At the DFT-PBE level, the (110) surface of CoCuAl in F-43m (7.7 Å film) shows a net moment of 0.5 μB per atom.
At the DFT-PBEsol level, a (010)-oriented surface of FeLa2O2S2 in C2/m (film thickness 3.9 Å) shows a net moment of 0.6 μB per atom.
At the HSE03 level, a (001)-oriented surface of MnBa2O3 in C2/c (film thickness 19.0 Å) (remark: not the ground state) shows a net moment of 0.8 μB per atom.
According to DFT-PBEsol, a film, in (100) orientation, of manganese aluminum germanide (roughly 8 Å in thickness, outermost Mn sites occupied by Hf) has a net moment of 0.4 μB per atom.
At the PW91 level, elpasolite CrKRb2F6 shows a net moment of 0.3 μB per atom.
According to DFT-HSE06, a sheet of CoNiBr4 in C2/m (2 layers) has a net moment of 0.8 μB per atom.
At the DFT (LDA) level, a film, in (001) orientation, of tricobalt tetraselenide (~11 Å thick) (remark: doubtful) shows a net moment of 0.0 μB per atom.
At the DFT-r2SCAN level, TaTi3 in Fm-3m shows a net moment of 0.4 μB per atom.
According to HSEsol, a (100)-oriented surface of FeSr2O3Cl in P4/nmm (film thickness 3.9 Å) (remark: not the ground state) has a net moment of 0.7 μB per atom.
At the DFT-PBEsol level, a (001)-oriented surface of orthorhombic chromium monoboride (film thickness 14.5 Å) shows a net moment of 0.1 μB per atom.
At the DFT-r2SCAN level, MnSO4 in Cmcm shows a net moment of 0.8 μB per atom.
At the DFT-PBEsol level, a (110)-oriented surface of Co3La2 in Cmce (film thickness 4.3 Å) shows a net moment of 0.5 μB per atom.
According to DFT-PBEsol, a (110)-oriented surface of CoMn in Pm-3m (film thickness 7.9 Å) has a net moment of 2.0 μB per atom.
According to DFT-PBE, the (001) surface of Mn2AlSb in P21 (4.9 Å film) has a net moment of 1.5 μB per atom.
According to DFT-PBE, a (110)-oriented surface of PtVSi in F-43m (film thickness 4.1 Å) has a net moment of 0.3 μB per atom.
At the DFT-PBEsol level, a (001)-oriented surface of beta-iron monoboride in Pnma (film thickness 4.0 Å) shows a net moment of 1.0 μB per atom.